At the PET-OMat-S (machine-learned potential) level, tetragonal Cu3AgIn5 (I-4m2, tetragonal) shows a formation energy per atom of 0.01 eV atom⁻¹. At the PET-OMAD-S (machine-learned potential) level, trigonal Li2V2Se3S (P3m1, trigonal) shows an elastic constant C44 of 48.24 GPa, a νH of 0.217, a polycrystalline longitudinal elastic wave velocity vl of 5.350 km s⁻¹, a shear sound speed (polycrystalline) of 3.215 km s⁻¹ and a Debye temperature (elastic) of 422.8 K. At the PBE+U level, tetragonal MgV2F12 (I-42d, tetragonal) shows a theoretical band gap on the k-point mesh, which may exceed the true gap (0 if below 0.1 eV) of 3.07 eV. According to HISS, hexagonal Zr6CrSb2 (P-62m, hexagonal) has a volume of 21.3 Å³ per atom. In the lab, Mg2FeH6 (Fm-3m) shows a = 6.446 Å (K2PtCl6 type) and a density of 2.74 g/cm³. According to HSE06 hybrid DFT, cubic Mg2FeH6 (magnesium iron hydride) (Fm-3m, cubic) has a lattice parameter a of 6.332 Å, a crystal density of 2.892 g cm⁻³ and a mean nearest-neighbor separation of 1.705 Å. According to r2SCAN meta-GGA, BaCaCd4As4 (Cmmm) has a median ħω of optical transitions of 2.879 eV. At the optPBE-vdW level, SrLiP (P63/mmc) shows a volume of 22.4 Å³ per atom. At the SevenNet-0 (machine-learned potential) level, tetragonal Sr6CSCl6 (P4/mmm, tetragonal) shows a softest optical mode frequency at q = 0 (negative if unstable) of 36.44 cm^-1.